Simulation summary

| compound | space group | case | functional | calculated energy band gap [eV] |
|---|---|---|---|---|
| BiSb3S3 | R-3m | +2% biaxial strain in the (0001) plane, other dimensions held | HSE06+D3(BJ) | 0.00 |